Calculated properties

Ag on S's site in free-standing monolayer 2H-WS2; r²SCAN+rVV10; ground-state charge for electron chemical potential at midgap 0.00 e
single K atom adsorbed on a suspended 2H-MoS2 monolayer; r²SCAN+rVV10; ground-state charge for electron chemical potential at midgap 1 e
Au on W's site in free-standing monolayer 2H-WSe2; dielectric-dependent range-separated hybrid r²SCAN (remark: a charge is only barely stable); ground-state charge for electron chemical potential at midgap 0.00 e; upper limit of the stable charge-state range 1 e; lower limit of the stable charge-state range -2 e